Formula & Space group & Theory & Result \\
\hline
LaIr$_2$In$_7$ & #139 & r²SCAN & electrons per atom (filled shells, In 5s) 1.1; band centre from the Fermi level (filled shells, In 5s) -5.53 eV; electrons per atom (filled shells, In 5p) 1.9; band centre from the Fermi level (filled shells, In 5p) -3.06 eV \\
ZrTaGaC & #187 & r²SCAN & electrons per atom (filled shells, Zr 4d) 2.9; band centre from the Fermi level (filled shells, Zr 4d) -2.91 eV; electrons per atom (filled shells, Ta 5d) 3.8; band centre from the Fermi level (filled shells, Ta 5d) -3.40 eV; electrons per atom (filled shells, Ga 4s) 1.2; band centre from the Fermi level (filled shells, Ga 4s) -6.33 eV \\
C$_4$H$_8$CdO$_6$ & #14 & r2SCAN+rVV10 & electrons per atom (filled shells, Cd 4d) 10; band centre from the valence band top (filled shells, Cd 4d) -5.76 eV; electrons per atom (filled shells, H 1s) 0.5; band centre from the valence band top (filled shells, H 1s) -5.45 eV; electrons per atom (filled shells, C 2p) 2.5; band centre from the valence band top (filled shells, C 2p) -4.87 eV \\
MgPtCuZn & #216 & r²SCAN & electrons per atom (filled shells, Pt 5d) 9.4; band centre from the Fermi level (filled shells, Pt 5d) -3.49 eV; electrons per atom (filled shells, Cu 3d) 9.8; band centre from the Fermi level (filled shells, Cu 3d) -3.10 eV; electrons per atom (filled shells, Zn 3d) 10; band centre from the Fermi level (filled shells, Zn 3d) -7.45 eV \\